Calculated properties

the yttrium chromium tungsten oxide YCrWO6 [Pna21] was studied in DFT-r2SCAN, where its OH* binding free energy ΔG_OH equals 1.05 eV. the lanthanum iridium oxide La3IrO7 [Cmcm] was studied in DFT-r2SCAN, where its OH* binding free energy ΔG_OH equals -0.66 eV, its overpotential for the oxygen evolution reaction (OER) equals 1.08 V, its ΔG_O* − ΔG_OH* equals 1.03 eV and its abs(ΔG_O* − ΔG_OH* − 1.6 eV) equals 0.57 eV.